Computed values

At the HSE06 level, the Cs<sub>2</sub>CaClI<sub>3</sub>(010) surface (#71) (film 12.1 angstroms in thickness) shows a theoretical E<sub>gap</sub> of 4.8 eV.
According to HISS+SOC, the BaBiS<sub>2</sub>F(100) surface (#129) (film 8.4 angstroms in thickness) has a theoretical E<sub>gap</sub> of 1.8 eV.
According to HSE06, the (110) surface of LaYRuCu (F-43m) (4.9 Å film) has a theoretical E<sub>gap</sub> of 0.0 eV.
According to DD-PBE0, Mg2C (Fm-3m) has a theoretical E<sub>gap</sub> of 1.4 eV.
At the PBEsol level, the (010) surface of Y6BiSe5 (C2/m) (6.1 Å film) shows a theoretical E<sub>gap</sub> of 0.0 eV.
At the HISS level, Y3Te2Se (I4/mmm) shows a theoretical E<sub>gap</sub> of 0.0 eV.
At the GAM level, BaIrSbO<sub>6</sub> (#149) (remark: doubtful: the gap is so narrow that the bands may be crossed or inverted) shows a theoretical E<sub>gap</sub> of 0.1 eV.
According to HSE06, SrCaAl<sub>2</sub>O<sub>5</sub> (#8) has a theoretical E<sub>gap</sub> of 5.0 eV.
At the rev-vdW-DF2 level, a two-dimensional crystal of InSbSeTe<sub>2</sub> (#166) (1 layer thick) shows a theoretical E<sub>gap</sub> of 0.5 eV.
According to HSE06, a thin film exposing the (10-10) face of Sc<sub>3</sub>Ir<sub>2</sub>In<sub>3</sub> (thickness: approx. 13 Å, indexing: ordered cell, substitution: Y for outermost Sc) has a theoretical E<sub>gap</sub> of 0.0 eV.
At the HSE06 level, a thin film exposing the (101) face of BaMg (t ≈ 12 Å, outermost Ba atoms replaced with Sr) shows a theoretical E<sub>gap</sub> of 0.0 eV.
At the r2SCAN level, KTlCl4 (I41/a) shows a theoretical E<sub>gap</sub> of 2.8 eV.
According to HSE06, the CsRbCd<sub>2</sub>P<sub>2</sub>(11-20) surface (#164) (film 4.4 angstroms in thickness) has a theoretical E<sub>gap</sub> of 1.5 eV.
According to HSE12s, the Fe<sub>5</sub>O<sub>8</sub>(100) surface (#12) (film 9.5 angstroms in thickness) has a theoretical E<sub>gap</sub> of 2.8 eV.
At the HSE06 level, the CdHg<sub>2</sub>Te<sub>3</sub>(100) surface (#119) (film 9.2 angstroms in thickness) shows a theoretical E<sub>gap</sub> of 1.5 eV.
According to HSE03, the Zr<sub>3</sub>TiMo<sub>2</sub>N<sub>6</sub>(110) surface (#12) (film 8.9 angstroms in thickness) has a theoretical E<sub>gap</sub> of 0.0 eV.